Computed values

Within r²SCAN, from the Fermi surface, Zr3Cd [Pm-3m] is found to have a mean plasma energy ħω_p of 3.25 eV.